Calculations on YInSc8Ga2N12 [C2/m] with PET-MAD-S 1.6 (machine-learned potential) (remark: doubtful: the cell and its end members may not have kept one structure) yield a mixing enthalpy with respect to Cmmm YSc₄GaN₆ and Cmmm InSc₄GaN₆ of -8.742 meV per atom.